First-principles data

Task: estimate the the study of doping limits (r2SCAN, against HSE06's band edges) result for β-CuSCN in R3m.
Answer: higher of the two doping limits, each measured into the gap from its band edge 2.18 eV